formula & system & theory & remark & core-level Mo 3d5/2 binding energy (from the Fermi level, calibrated to one measured line) [eV] & core-level Mo 3d5/2 binding-energy shift (relative to the substrate's own line) [eV] \\
\hline
clean Mo(110) & surface Mo atom (bonded to H and 10 Mo, and to Si of the adsorbate; level with the adsorbate-free surface's top heavy atom; one of 4 alike) beside the adsorbed product of the step Si2H6 → SiH3* + SiH3*, at a coverage of 0.89/nm² & RPBE ΔSCF on r2SCAN+rVV10 geometries & its lab check passed, but had no case like this; the product may have lower forms & 227.66 & -0.24 \\